First-principles data

Ca₄In₂N (space group I4₁/amd, tetragonal), r2SCAN-optimized geometry by GGA-PBEsol → specific Sharvin conductance, (001) plane 0.0477 ×10¹⁵ S/m², specific Sharvin conductance, (100) plane 0.244 ×10¹⁵ S/m², specific Sharvin conductance, (110) plane 0.265 ×10¹⁵ S/m², specific Sharvin conductance, (101) plane 0.242 ×10¹⁵ S/m², specific Sharvin conductance, (111) plane 0.264 ×10¹⁵ S/m²
interstitial H in amorphous InGaZnO4, 168-atom sample no. 1, Fermi level at the conduction band minimum, against ½H2 by r²SCAN (remark: a learned potential made the glass; the activation energy is too high, to judge by measurements) → E_f + E_m (lowest formation energy, long-range migration barrier), q = +1 0.16 eV